Simulation summary

At the HSE06 level, a (001)-oriented surface of Pd-Cu compound Pd3Cu2 [#123] (9.0 Å thick layer) (remark: doubtful) shows a D(E) averaged from about 0.2 eV below to about 0.2 eV above E_F of 0.359 states/eV per atom.